Computed values

When a neutral Te_S center in a sheet of MoSTe (calculated in a cell of 36 atoms) is calculated with DFT-PBE, the computed width of the largest electronic gap close to EF is 1.135 eV and the computed energy of the lowest unoccupied state relative to the highest occupied state is 1.135 eV. When the (11-20) surface of MgCd2Te3 (#156) (9.3 Å slab) is calculated with HSE06@PBE, the VBM depth below vacuum is 5.93 eV. We ran GFN1-xTB (tight binding) on B2PN (#115) and found that its volume is 8.9 A^3/atom. We ran DFT-PBE on the (110) surface of rock-salt barium oxide (7.8 Å slab) and found that its CBM depth below vacuum is 1.13 eV. Experiment gives BaO (Fm-3m) an electron affinity of 1.3 eV.